Y2PtAl3 [R-3m] was studied in GGA-PBEsol, where its density of states within about 0.2 eV of the Fermi level equals 0.618 states/eV per atom, its shear modulus (Hill average) equals 61.20 GPa, its Young's modulus (Hill average) equals 153.8 GPa, its elastic constant C11 equals 185.8 GPa, its elastic constant C12 equals 60.68 GPa and its elastic constant C13 equals 65.05 GPa.